{"compound": "WC gate on 2.3 nm of HfO2 over 0.7 nm of interfacial SiO2", "method": "PBEsol rigid separation", "work of separation [J/m²]": 2.51}
{"compound": "type-B NiSi2/Si interface (Pt first, 1/3 Al in plane 2, doping 3 × 10²⁰ cm⁻³)", "method": "DFT-PBE", "work of separation [J/m²]": 1.92}
{"compound": "Sc3Si5 on Si, Ca first, 3/3 B in plane 2, doped to 3 × 10²⁰ cm⁻³", "method": "DFT-PBEsol", "work of separation [J/m²]": 2.26, "Fermi level's depth in the slab's own bands [eV]": 0.026}
{"compound": "Ni Σ5(100) twist with two B", "method": "Our DFT code (PBE)", "work of separation [J/m²]": 4.17, "segregation energy [eV per solute]": -1.51, "embrittling potency [eV per solute]": -0.715}
{"compound": "type-B CoSi2/Si interface with 1/3 ML Al in plane 0 and a doping concentration of 3 × 10²⁰ cm⁻³", "method": "DFT-PBE", "work of separation [J/m²]": 3.11}
{"compound": "TiC/HfO2 (1.8 nm)/SiO2 (0.7 nm) with 3 C in the oxygen plane and 4 Hf in the contact plane", "method": "DFT-PBEsol", "work of separation [J/m²]": 9.04}
{"compound": "junction between Pt and the H-covered (110) face of GaP", "method": "DFT-PBEsol", "work of separation [J/m²]": 2.61}
{"compound": "TiN on 2.1 nm HfO2 and 0.5 nm SiO2, oxygen plane with 2 N and 1 vacant, contact plane with 4 Hf", "method": "DFT-PBE", "work of separation [J/m²]": 4.94}
{"compound": "Ti Σ7(21-30) GB + S", "method": "VASP (PBEsol)", "work of separation [J/m²]": 3.19, "segregation energy [eV per solute]": -0.794, "segregation energy of the least bound solute [eV]": -0.794, "boundary expansion [Å]": 0.305}
{"compound": "Σ5(210) iridium bicrystal with two hafnium atoms at the interface", "method": "VASP (PBEsol)", "work of separation [J/m²]": 5.60, "segregation energy [eV per solute]": -0.641, "embrittling potency [eV per solute]": 0.030}
{"compound": "HfN/2.6 nm HfO2/0.5 nm SiO2 gate stack whose O layer contains 2 C and 1 N and whose second atomic layer contains 2 vacancy site(s)", "method": "PBEsol rigid separation", "work of separation [J/m²]": 6.18}
{"compound": "Ru (10-12) twin boundary co-doped with Al and Ge", "method": "VASP (PBEsol)", "work of separation [J/m²]": 5.47, "embrittling potency [eV per solute]": 0.895, "boundary expansion [Å]": 0.792}
{"compound": "Zr3Si5 on silicon doped at 3 × 10²⁰ cm⁻³ with aluminum occupying 1/3 of the sites in plane 2", "method": "DFT-PBEsol", "work of separation [J/m²]": 2.69, "Fermi level's depth in the slab's own bands [eV]": 0.00}
{"compound": "2.8 nm HfO2 film on 0.6 nm SiO2 with a top electrode of NbC and 3 N in the oxygen atomic layer", "method": "DFT-PBE", "work of separation [J/m²]": 6.42}
{"compound": "B- and C-decorated Σ7(21-30) boundary of Re", "method": "DFT-PBE", "work of separation [J/m²]": 5.13, "embrittling potency [eV per solute]": -0.411, "segregation energy of the least bound solute [eV]": -0.354, "boundary expansion [Å]": 0.299}
{"compound": "PtSi2–silicon junction (A orientation, doping density 2.5 × 10²⁰ per cm³)", "method": "DFT-PBEsol", "work of separation [J/m²]": 2.38}
{"compound": "MOS structure with TaC gate, 1.8 nm HfO2 dielectric and 0.7 nm SiO2 interlayer (3 Ti in the capping plane, 3 N in the O plane)", "method": "DFT-PBE", "work of separation [J/m²]": 5.56}